Calculated properties

## the reaction N2H4* + O* → NH2NH* + OH* on Ru(0001)
harmonic transition-state theory on r²SCAN+rVV10//rev-vdW-DF2 results
remark: the same calculation in rev-vdW-DF2 missed its lab check on barriers
log10 of the forward rate coefficient in s⁻¹ per surface site at 200 °C, for unit coverages of the reactants: 7.0
log10 of the forward rate coefficient in s⁻¹ per surface site at 300 °C, for unit coverages of the reactants: 8.0
log10 of the forward rate coefficient in s⁻¹ per surface site at 400 °C, for unit coverages of the reactants: 8.7
log10 k$_{b}$ (s⁻¹ per site, unit coverages) at 300 °C: 7.7

## reaction CHC* → C2* + H* on Ru/Si-terminated CsCl-type RuSi(110)
harmonic transition-state theory on r²SCAN+rVV10//rev-vdW-DF2 results
remark: the same calculation in rev-vdW-DF2 missed its lab check on barriers; the surface itself rearranges
log10(k$_{f}$/s⁻¹) at 200 °C: -4.2
log10(k$_{f}$/s⁻¹) at 300 °C: -1.2
log10(k$_{f}$/s⁻¹) at 400 °C: 0.9
log10 k$_{b}$ (s⁻¹ per site, unit coverages) at 300 °C: 6.1

## F atom transfer from adsorbed SiClF$_{2}$ to the Si-terminated Mo$_{5}$Si$_{3}$(110) surface, leaving SiClF*
harmonic transition-state theory on r²SCAN+rVV10//rev-vdW-DF2 results
remark: the same calculation in rev-vdW-DF2 missed its lab check on barriers
log10(k$_{f}$/s⁻¹) at 200 °C: 6.4
log10(k$_{f}$/s⁻¹) at 300 °C: 7.6
log10(k$_{f}$/s⁻¹) at 400 °C: 8.4
log10 k$_{b}$ (s⁻¹ per site, unit coverages) at 300 °C: 8.3

## *CCN → *C2 + *N on t-WSi$_{2}$(112) (tetragonal phase, Si-terminated)
harmonic transition-state theory on rev-vdW-DF2 results
remark: this method missed its lab check on barriers; a much lower path may exist
log10(k$_{f}$/s⁻¹) at 200 °C: -4.5
log10(k$_{f}$/s⁻¹) at 300 °C: -1.5
log10(k$_{f}$/s⁻¹) at 400 °C: 0.7
log10 k$_{b}$ (s⁻¹ per site, unit coverages) at 300 °C: 1.8

## the reaction CH3I* → CH3* + I* on Rh(111)
harmonic transition-state theory on optB88-vdW//rev-vdW-DF2 results
remark: the same calculation in rev-vdW-DF2 missed its lab check on barriers
log10(k$_{f}$/s⁻¹) at 200 °C: 8.4
log10(k$_{f}$/s⁻¹) at 300 °C: 9.1
log10(k$_{f}$/s⁻¹) at 400 °C: 9.5
log10 k$_{b}$ (s⁻¹ per site, unit coverages) at 300 °C: -1.7
log10 of the reactive sticking coefficient at 300 °C: 0.0

## the reaction CH2NH2* → CHNH2* + H* on Mo(110)
harmonic transition-state theory on r²SCAN+rVV10//rev-vdW-DF2 results
remark: the same calculation in rev-vdW-DF2 missed its lab check on barriers
log10(k$_{f}$/s⁻¹) at 200 °C: 8.1
log10(k$_{f}$/s⁻¹) at 300 °C: 8.9
log10(k$_{f}$/s⁻¹) at 400 °C: 9.5
log10 k$_{b}$ (s⁻¹ per site, unit coverages) at 300 °C: 4.6

## reaction ScCp2Cl* → Sc(cyclo[CCHCHCHCH])CpCl* + H* on Al/Sc-terminated Al3Sc(111)
harmonic transition-state theory on r²SCAN+rVV10//rev-vdW-DF2 results
remark: the same calculation in rev-vdW-DF2 missed its lab check on barriers
log10(k$_{f}$/s⁻¹) at 200 °C: 8.0
log10(k$_{f}$/s⁻¹) at 300 °C: 8.7
log10(k$_{f}$/s⁻¹) at 400 °C: 9.3
log10 k$_{b}$ (s⁻¹ per site, unit coverages) at 300 °C: -0.3
log10 of the reactive sticking coefficient at 300 °C: 0.0

## H elimination from cyclo[CH$_{2}$CH$_{2}$CH$_{2}$CHCHCH]* on Ni(111) to give chd* + H*, chd: 1,3-cyclohexadiene
harmonic transition-state theory on RPBE//rev-vdW-DF2 results
log10(k$_{f}$/s⁻¹) at 200 °C: 6.5
log10(k$_{f}$/s⁻¹) at 300 °C: 7.7
log10(k$_{f}$/s⁻¹) at 400 °C: 8.5
log10 k$_{b}$ (s⁻¹ per site, unit coverages) at 300 °C: 7.7

## H atom transfer from adsorbed CH$_{2}$CCH$_{2}$ to the Al-terminated RuAl(100) surface, leaving CH$_{2}$CCH*
harmonic transition-state theory on r²SCAN+rVV10//rev-vdW-DF2 results
remark: the same calculation in rev-vdW-DF2 missed its lab check on barriers
log10(k$_{f}$/s⁻¹) at 200 °C: -1.3
log10(k$_{f}$/s⁻¹) at 300 °C: 1.2
log10(k$_{f}$/s⁻¹) at 400 °C: 3.0
log10 k$_{b}$ (s⁻¹ per site, unit coverages) at 300 °C: 3.4
log10 of the reactive sticking coefficient at 300 °C: -1.6

## the reaction CHNH* → CNH* + H* on Mo/Si-terminated tetragonal MoSi2(110)
harmonic transition-state theory on rev-vdW-DF2 results
remark: this method missed its lab check on barriers; a much lower path may exist
log10(k$_{f}$/s⁻¹) at 200 °C: 0.0
log10(k$_{f}$/s⁻¹) at 300 °C: 2.8
log10(k$_{f}$/s⁻¹) at 400 °C: 4.7
log10 k$_{b}$ (s⁻¹ per site, unit coverages) at 300 °C: 8.7

## the reaction CCCC(CF)O* → CCCC(C)O* + F* on Al-terminated θ-CuAl2(001)
harmonic transition-state theory on r²SCAN+rVV10//rev-vdW-DF2 results
remark: the same calculation in rev-vdW-DF2 missed its lab check on barriers; the surface itself rearranges
log10(k$_{f}$/s⁻¹) at 200 °C: 12.7
log10(k$_{f}$/s⁻¹) at 300 °C: 12.8
log10(k$_{f}$/s⁻¹) at 400 °C: 12.9
log10 k$_{b}$ (s⁻¹ per site, unit coverages) at 300 °C: -5.4

## Ta(NH$_{3}$)F$_{3}$* → TaF$_{3}$* + NH$_{3}$* on the N-terminated ε-TaN(10$\bar{1}$1) surface
harmonic transition-state theory on r²SCAN+rVV10//rev-vdW-DF2 results
remark: the same calculation in rev-vdW-DF2 missed its lab check on barriers
log10(k$_{f}$/s⁻¹) at 200 °C: 9.1
log10(k$_{f}$/s⁻¹) at 300 °C: 9.8
log10(k$_{f}$/s⁻¹) at 400 °C: 10.3
log10 k$_{b}$ (s⁻¹ per site, unit coverages) at 300 °C: 3.3